DFT results

When VClBr$_{3}$ [No. 31] (at 1.5 GPa) is calculated with r²SCAN+D3(BJ), the net magnetization is 0.20 μ_B/atom. We ran SCAN+rVV10 on corundum-type V2O3 [R-3c] (at 6 GPa) and found that its calculated bandgap energy is 0.00 eV. In experiments on V2O3 (phase not stated) at ambient pressure, the band gap is 0.66 eV (low-temperature insulating phase). When TaRh$_{2}$Al [No. 123] is calculated with HSE06 hybrid DFT (remark: without LO-TO splitting), the highest optical phonon frequency at Γ is 347 cm⁻¹. We ran r2SCAN meta-GGA on In$_{3}$PAsSb [No. 6] and found that its volume is 29.7 Å³ per atom. When Cd$_{2}$NF [No. 227] is calculated with r2SCAN meta-GGA, the volume is 14.6 Å³ per atom. When UCuP2 [P4/nmm] is calculated with AM05, the D(E) averaged from about 0.2 eV below to about 0.2 eV above E$_{F}$ is 1.465 states/eV per atom, the near-E$_{F}$ spin polarization is 74.78 % and the maximum local spin moment is 1.789 μB. We ran DFT (PBEsol) on Si3Nb4N7 [R-3m] (at 6 GPa) and found that its D(E) averaged from about 0.4 eV below to about 0.4 eV above E$_{F}$ is 0.386 states/eV per atom. We ran DFT (PBEsol) on Ba$_{3}$Bi$_{2}$P$_{4}$ [No. 15] and found that its calculated smallest direct gap is 0.712 eV. We ran r2SCAN meta-GGA on ScTa$_{2}$Ga$_{4}$ [No. 139] and found that its calculated density is 9.514 g/cm^3, its average nearest-neighbour interatomic distance is 2.684 angstrom, its cell parameter a is 6.599 angstrom, its cell length c is 5.496 angstrom and its mean Ta-site bond distance (CN = 10) is 2.750 angstrom. When Na$_{2}$CdSnCl$_{6}$ [No. 146] is calculated with DFT (PBEsol), the cell parameter a is 6.932 angstrom, the cell length c is 18.56 angstrom, the calculated density is 3.159 g/cm^3 and the average nearest-neighbour interatomic distance is 2.664 angstrom. When AuAsSe [P21/m] (at 1.5 GPa) is calculated with r2SCAN meta-GGA, the volume is 20.3 Å³ per atom. When Cs$_{2}$Na$_{2}$ZrSe$_{4}$ [No. 21] is calculated with DFT (PBEsol), the orientationally averaged effective hole mass (harmonic average) is 1.286 m_e.